{"formula": "Ge-I", "case": "substitutional Re impurity (Re_Ge), charge -1", "xc": "GGA-PBEsol", "distance between Re and its 4 nearest Ge neighbours [Å]": 2.38}